Computed values

With PBEsol+U, we obtain for K6Fe2O5 in Cm (+0.8% uniaxial strain along [001]) a magnetic moment of 0.00 μB per atom.

Calculations on cubic NbCu7 in Fm-3m with TM yield a magnetic moment of 0.21 μB per atom.

Calculations on Ti2MnFeIr2Al2 in P-4m2 with r2SCAN+rVV10 yield a magnetic moment of 0.51 μB per atom.

Calculations on Ca2CoPt3 in C2/m with HSE06 yield a magnetic moment of 0.00 μB per atom.

With HSE06, we obtain for trigonal SrMnSeO6 in P312 (in the SrMnSO6 lattice) a magnetic moment of 0.33 μB per atom.

Calculations on USbBi in P4/nmm (+3.6% biaxial strain in the (100) plane) with r2SCAN+SOC yield a magnetic moment of 0.66 μB per atom.

With PBEsol, we obtain for monoclinic GdY3Ti4O12 in Pm (remark: not the ground state) a magnetic moment of 0.49 μB per atom.

With PBEsol, we obtain for cubic MnRh in Pm-3m a magnetic moment of 2.02 μB per atom.